Computed values

We ran GW (G₀W₀@PBE) on trigonal InSc2N3 (P-3m1) (biaxially strained by +2.4% in the (0001) plane) and found that its calculated minimum direct energy gap is 3.139 eV.
When Ge2CO6 (C222) (at 7.5 GPa) is calculated with GW (G₀W₀@PBE), the calculated minimum direct energy gap is 6.324 eV.
We ran HSE06@PBE on PbMgSe2 (P3m1) and found that its calculated minimum direct energy gap is 2.137 eV.
We ran DFT-PBE on an isolated sheet of Ge3Si3P4As2 (under an in-plane biaxial strain of +4%) and found that its calculated minimum direct energy gap is 1.588 eV.
When monoclinic hafnium oxide (C2/m) (biaxially strained by +1.6% in the (100) plane) is calculated with HSE06@PBE, the calculated minimum direct energy gap is 6.977 eV. When unstrained HfO2 (phase not stated) is measured, the smallest direct gap is 5.9 eV.
When monoclinic Zn2CdMgO4 (Pm) (biaxially strained by +0.8% in the (001) plane) is calculated with DFT-PBE, the calculated minimum direct energy gap is 0.740 eV.
When orthorhombic Ti2CaBaO6 (Imm2) is calculated with DFT-HSE06, the calculated minimum direct energy gap is 3.797 eV.
We ran r2SCAN+rVV10 on an isolated sheet of ordered PbS0.5Se0.5 and found that its calculated minimum direct energy gap is 1.817 eV.
When monoclinic cesium hydrogen sulfate (-2.4% [100] uniaxial strain) is calculated with HSE06@PBE, the calculated minimum direct energy gap is 7.599 eV.
When trigonal Sn2GeSe6 (P-31m) (biaxially strained by +2.4% in the (0001) plane, cell otherwise fixed) is calculated with rev-vdW-DF2 (remark: doubtful: the gap is so narrow that the bands may be crossed or inverted), the calculated minimum direct energy gap is 0.201 eV.
We ran PBE0@PBE on monoclinic ordered Ta1.5Nb0.5O5 (Pm) (biaxially strained by -2.4% in the (001) plane) and found that its calculated minimum direct energy gap is 5.465 eV.
We ran DFT-PBE on monoclinic Hf3SiO8 (C2/m) (biaxially strained by -1% in the (010) plane) and found that its calculated minimum direct energy gap is 2.754 eV.
When trigonal AlInPAs (P3m1) (keeping the InGaPAs lattice) is calculated with HSEsol, the calculated minimum direct energy gap is 1.284 eV.
We ran GW (G₀W₀@PBE) on In4Se3S (P3m1) and found that its calculated minimum direct energy gap is 0.965 eV.
We ran r2SCAN+rVV10 on defect chalcopyrite Al2CdTe4 (biaxially strained by -1.5% in the (001) plane) and found that its calculated minimum direct energy gap is 2.394 eV.
When orthorhombic NbTaO5 (Imma) is calculated with DFT-PBEsol, the calculated minimum direct energy gap is 2.008 eV.